Simulation summary

a-HfO₂ functionalized with OH at 6.7 groups/nm², C atom (bonded to N and 2 C; one of 2 alike) of intact adsorbed benzotriazole, θ = 0.84 nm⁻²
functional: r²SCAN ΔSCF on r²SCAN+rVV10 geometries
remark: not checked against measurements; one small patch, and a learned potential made the glass
core-level C 1s binding-energy shift (relative to C bonded to N and 2 C in gaseous benzotriazole, 1.38, 1.40 and 1.41 Å from its heavy neighbours): -0.53 eV
initial-state part of the C 1s shift (relative to C bonded to N and 2 C in gaseous benzotriazole, 1.38, 1.40 and 1.41 Å from its heavy neighbours): 0.66 eV
final-state (screening) part of the C 1s shift (relative to C bonded to N and 2 C in gaseous benzotriazole, 1.38, 1.40 and 1.41 Å from its heavy neighbours): -1.19 eV

Mo(110)-(2×1)-O (θ = 1/2, 3-fold hollow sites), C atom (bonded to H, C and S; one of 2 alike) of intact adsorbed thiophene, θ = 0.89 nm⁻²
functional: RPBE ΔSCF on r²SCAN+rVV10 geometries
remark: not checked against measurements
core-level C 1s binding-energy shift (relative to C bonded to H, C and S in gaseous thiophene, after adding the adsorbate-free surface's work function): -1.29 eV

hydroxyl-terminated α-Al₂O₃(0001) at a bridging OH coverage of 15.3 nm⁻², C atom (bonded to 3 H and C; one of 4 alike) of intact adsorbed Hf(OEt)4, θ = 0.73 nm⁻²
functional: PBEsol ΔSCF on r²SCAN+rVV10 geometries
remark: not checked against measurements
core-level C 1s binding-energy shift (relative to C bonded to 3 H and C in gaseous Hf(OEt)4): -0.83 eV

α-cristobalite SiO2(101) with 4.9 single silanols per nm², C atom (in C4H12NSi; bonded to 3 H and N; one of 2 alike) of the adsorbed product of the step O-H* + SiMe2(NMe2)2 → O-SiMe2(NMe2)* + HNMe2, coverage 0.61 per nm²
functional: PBEsol ΔSCF on r²SCAN+rVV10 geometries
remark: not checked against measurements; the product may have lower forms
core-level C 1s binding-energy shift (relative to C bonded to 3 H and N in gaseous SiMe2(NMe2)2): 0.23 eV

F-terminated Si(100)-(2×1) (one F per dimer atom), C atom (in C7H5CoO2; bonded to H, 2 C and Co; one of 5 alike) of reacted CoCp(CO)2 (inserted into a surface Si-Si bond), θ = 0.85 nm⁻²
functional: r²SCAN ΔSCF on r²SCAN+rVV10 geometries
remark: not checked against measurements; other products may be lower
core-level C 1s binding-energy shift (relative to C bonded to H, 2 C and Co in gaseous CoCp(CO)2): -0.35 eV
initial-state part of the C 1s shift (relative to C bonded to H, 2 C and Co in gaseous CoCp(CO)2): 1.12 eV
final-state (screening) part of the C 1s shift (relative to C bonded to H, 2 C and Co in gaseous CoCp(CO)2): -1.47 eV

clean Ru(0001), C atom (in C9H9O3Ru; bonded to 2 H and C, and to Ru of the surface) of the adsorbed product of the step Ru(dmbd)(CO)3 → C9H9O3Ru* + H* (Ru(dmbd)(CO)3 dissociates at a C-H bond of one of the diene's methyls; dmbd = 2,3-dimethylbutadiene), θ = 0.99 nm⁻²
functional: PBEsol ΔSCF on r²SCAN+rVV10 geometries
remark: not checked against measurements; the product may have lower forms
core-level C 1s binding-energy shift (relative to C bonded to 2 H, C and Ru in gaseous Ru(dmbd)(CO)3, after adding the adsorbate-free surface's work function): -1.15 eV

bare (0001) β-Si₃N₄, C atom (bonded to H and 2 C, and to N of the surface; C-C 1.55 to 1.57 Å, C-surface N 1.49 Å) of intact adsorbed aniline, θ = 0.67 nm⁻²
functional: r²SCAN ΔSCF on r²SCAN+rVV10 geometries
remark: not checked against measurements; the surface is metastable, as it has a lower form
core-level C 1s binding-energy shift (relative to C bonded to H and 2 C in gaseous aniline, 1.39 and 1.39 Å from its heavy neighbours): 2.03 eV
initial-state part of the C 1s shift (relative to C bonded to H and 2 C in gaseous aniline, 1.39 and 1.39 Å from its heavy neighbours): 3.09 eV
final-state (screening) part of the C 1s shift (relative to C bonded to H and 2 C in gaseous aniline, 1.39 and 1.39 Å from its heavy neighbours): -1.06 eV